DFT results

| compound | space group | case | method | result |
|---|---|---|---|---|
| Sr3BiS4 | I4/mmm | neutral V_S defect (next to 1 Bi and 5 Sr), 32-atom cell | r2SCAN+SOC | DOS near E_F (about ±0.4 eV) 0.216 states/eV per atom |
| Sc2CoAl8 | P4/mmm | Nb_Sc defect, 1 in 8 | PBEsol | DOS near E_F (about ±0.4 eV) 0.343 states/eV per atom |
| MgLaAgIn | F-43m | Sn_In defect, 1 in 8 | r²SCAN | DOS near E_F (about ±0.4 eV) 0.388 states/eV per atom |
| ScPd6PbGe | P-6 | - | r²SCAN | DOS near E_F (about ±0.4 eV) 0.300 states/eV per atom; VRH shear modulus G 36.60 GPa; isotropic Young's modulus in the Voigt–Reuss–Hill (VRH) scheme 100.6 GPa; excess enthalpy over a mechanical mixture of P-62m ScPd6Ge2 and P-62m ScPd6Pb2 13.95 meV atom⁻¹; ν_H 0.374; longitudinal wave velocity of the polycrystalline aggregate 4.122 km s⁻¹ |
| zirconium monogermanide | Cmcm | neutral V_Zr defect, 24-atom cell | HISS | DOS near E_F (about ±0.4 eV) 0.311 states/eV per atom |
| La3Pd4 | P21/m | - | PBEsol | DOS near E_F (about ±0.4 eV) 0.628 states/eV per atom |
| La8GeTe4S3 | R-3m | - | rev-vdW-DF2 | DOS near E_F (about ±0.4 eV) 0.419 states/eV per atom |
| La6GeTe5 | C2/m | - | MGGAC | DOS near E_F (about ±0.4 eV) 0.520 states/eV per atom |